1. Mn$_4$Fe$_3$CuAs$_4$ (space group P$\bar{4}$2m, tetragonal), (001) surface plane, slab: large: RPBE DFT-RPBE OH adsorption energy -0.32 eV, DFT-RPBE COOH adsorption energy -0.66 eV, difference in adsorption energies ΔΔE_ads(OH − COOH) at the RPBE level 0.34 eV
2. NaC$_6$Sb$_3$ (space group P$\bar{3}$m1, trigonal), (0001) surface plane, slab: large: RPBE DFT-RPBE OH adsorption energy 1.49 eV, DFT-RPBE OOH adsorption energy 4.72 eV, difference in adsorption energies ΔΔE_ads(OH − OOH) at the RPBE level -3.23 eV
3. Zn$_2$Hf$_4$N$_3$ (space group P$\bar{3}$m1, trigonal), (0001) surface plane, slab: large: RPBE DFT-RPBE OH adsorption energy -0.38 eV
4. Ag$_7$MnO$_{12}$ (space group F$\bar{4}$3m, cubic), (111) surface plane, slab: large: RPBE (remark: relaxed again to a volume 9% larger than its try's) DFT-RPBE OH adsorption energy 1.23 eV, DFT-RPBE OOH adsorption energy 4.04 eV, difference in adsorption energies ΔΔE_ads(OH − OOH) at the RPBE level -2.81 eV
5. Sr$_4$Ag$_3$As$_3$I$_2$ (space group R3m, rhombohedral), (0001) surface plane, slab: large: RPBE DFT-RPBE OH adsorption energy -0.08 eV, DFT-RPBE OOH adsorption energy 3.81 eV, difference in adsorption energies ΔΔE_ads(OH − OOH) at the RPBE level -3.89 eV
6. Y$_{13}$HfGe$_7$Se$_7$ (space group R3, rhombohedral), (3$\bar{1}$$\bar{2}$4) surface plane: RPBE DFT-RPBE OH adsorption energy -1.34 eV, DFT-RPBE CO adsorption energy -1.11 eV, difference in adsorption energies ΔΔE_ads(OH − CO) at the RPBE level -0.23 eV